r2SCAN on r2SCAN+rVV10 geometries predicts that a substrate-free HfO₂ film 6 cation layers thick, cut parallel to the (001) plane of the tetragonal P42/nmc crystal (indexed in a 3.6 × 3.6 × 5.2 Å basis, double-sided H₂O adsorption, 3 per side per 25 Å² cell) (remark: not checked against measurements; the film left that phase as it relaxed, and what it became depends on the search; some molecules are loosely bound and turn easily; sensitive to the arrangement of H) has an absolute vacuum-level difference between the two surfaces of 0.04 eV.
r2SCAN+rVV10 predicts that a substrate-free Hf₀.₅Zr₀.₅O₂ film 6 cation layers thick, cut parallel to the (110) plane of the tetragonal P42/nmc crystal (planes indexed in a 3.6 × 3.6 × 5.2 Å lattice, alternating hafnium and zirconium planes, NH replacing oxygen at 2 site(s) per 26 Å² on each face) (remark: not checked against measurements; it may have no barrier to the lower form; sensitive to the arrangement of H; only metastable) has an absolute vacuum-level difference between the two surfaces of 0.01 eV and an ionisation energy change ΔIE from the bare film (bulk band-edge reference, two-face average) of -2.09 eV.
r2SCAN+rVV10 gives a free-standing ZrO₂ slab (parent phase: polar orthorhombic Pca21, orientation: (010), cation layers: 6) (top and bottom surfaces each with 1 adsorbed H₂O per 27 Å² cell, polar direction c) (remark: not checked against measurements; sensitive to the arrangement of H) an absolute vacuum-level difference between the two surfaces of 0.00 eV and an ionisation energy change ΔIE from the bare film (bulk band-edge reference, two-face average) of -0.74 eV.